DFT results

crystal  space group  system  functional  remark  result
Ca2Pd3Sb  P63/mmc  (10-10) surface, 14.5 Å film  r2SCAN+SOC  -  N(E) within ~0.2 eV of E_F 0.490 states/eV per atom
α-Cr(311)  -  slab thickness = 8.9 Å  HLE17  -  N(E) within ~0.2 eV of E_F 1.059 states/eV per atom
YPt₂Al(112̄0)  R3̄m  slab thickness = 6.5 Å  GGA-PBEsol  -  N(E) within ~0.2 eV of E_F 0.494 states/eV per atom
VIr₅(100)  Cmmm  slab thickness = 7.6 Å  r²SCAN  -  N(E) within ~0.2 eV of E_F 1.070 states/eV per atom
NbWMo2  Immm  (100) surface, 7.9 Å film  GGA-PBEsol  -  N(E) within ~0.2 eV of E_F 1.125 states/eV per atom
Ni₂AgSn(010)  Ama2  slab thickness = 9.6 Å  r²SCAN  -  N(E) within ~0.2 eV of E_F 0.755 states/eV per atom
BiTeS₂O(101)  P4/nmm  slab thickness = 11.3 Å  HSE  doubtful  N(E) within ~0.2 eV of E_F 0.193 states/eV per atom
IrB₃(112̄0)  P6̄m2  slab thickness = 7.3 Å  HSE  -  N(E) within ~0.2 eV of E_F 0.245 states/eV per atom
IrCu  -  slab model of the (100) surface, thickness ≈ 11 Å, indexed as {111} in the underlying cubic cell, Ag substituted for the outermost Cu  HSE  -  N(E) within ~0.2 eV of E_F 0.854 states/eV per atom
Ac₂Cu₂O₅  C2/m  -  HISS  -  N(E) within ~0.2 eV of E_F 0.141 states/eV per atom
ErNi₂Ge₂(100)  I4/mmm  slab thickness = 4.0 Å  GGA-PBEsol  doubtful  N(E) within ~0.2 eV of E_F 1.891 states/eV per atom; spin polarization near the Fermi level -58.66 %
MgRuNiAl(110)  F4̄3m  slab thickness = 8.4 Å  MVS  doubtful  N(E) within ~0.2 eV of E_F 0.728 states/eV per atom
Sr2ZnAl3  Cm  -  GGA-PBEsol  -  N(E) within ~0.2 eV of E_F 0.430 states/eV per atom; Hill shear modulus 33.40 GPa; VRH Young's modulus 80.79 GPa; polycrystalline Poisson's ratio ν (Hill average) 0.209; v_L (polycrystal) 4.935 km/s; polycrystalline shear wave velocity 2.992 km/s
Ca4Ag2ZnGa  R-3m  (11-20) surface, 5.1 Å film  r²SCAN  -  N(E) within ~0.2 eV of E_F 0.752 states/eV per atom
HfCoNiGa(110)  F4̄3m  slab thickness = 4.2 Å  GGA-PBEsol  doubtful  N(E) within ~0.2 eV of E_F 0.794 states/eV per atom
HfCoAs(100)  Pnma  slab thickness = 9.6 Å  r²SCAN  -  N(E) within ~0.2 eV of E_F 0.606 states/eV per atom
HfRuGa  P-62m  (10-10) surface, 18.2 Å film  GGA-PBEsol  -  N(E) within ~0.2 eV of E_F 0.517 states/eV per atom
Ag4Cu3  I4mm  (100) surface, 7.1 Å film  r2SCAN+SOC  doubtful  N(E) within ~0.2 eV of E_F 0.305 states/eV per atom
KPtF₆(112̄0)  R3̄  slab thickness = 11.2 Å  GGA-PBEsol  -  N(E) within ~0.2 eV of E_F 1.528 states/eV per atom
Hf₃ZrC₂N₂(010)  C2/m  slab thickness = 8.1 Å  r2SCAN+SOC  -  N(E) within ~0.2 eV of E_F 0.313 states/eV per atom
Sc₅CN₄(110)  I4/m  slab thickness = 10.1 Å  GGA-PBEsol  -  N(E) within ~0.2 eV of E_F 0.304 states/eV per atom
HfTaSe₂Te₂  C2/m  2D sheet, 2 ML  rVV10  doubtful  N(E) within ~0.2 eV of E_F 0.530 states/eV per atom
PdIn₂(100)  I4/mcm  slab thickness = 6.5 Å  HSE  doubtful  N(E) within ~0.2 eV of E_F 0.432 states/eV per atom
L12 CoPt₃(111)  -  slab thickness = 11.1 Å  vdW-DF-cx+SOC  -  N(E) within ~0.2 eV of E_F 1.487 states/eV per atom; max. atomic spin moment m_s 1.989 Bohr magnetons; maximum absolute site-resolved orbital moment m_orb 0.082 Bohr magnetons